Simulation summary

LAK on r2SCAN geometries predicts that a Zn atom (bonded to 4 O; 3.89 Å from the defect) at interstitial H (charge -1; as a hydroxyl; nearest metals Zn at 2.5 Å, Ga at 2.7 Å, In at 2.9 Å, Ga at 3.3 Å and Ga at 3.6 Å) in a-InGaZnO₄ (low density, 5.24 g/cc) (remark: such values missed their lab check; a learned potential made the glass; metals trap two of the electrons, and in HSE06 such forms are almost never as stable as charge +1; includes a lasting rearrangement of the glass) has a quadrupole coupling C_Q of ⁶⁷Zn of -20.8 MHz.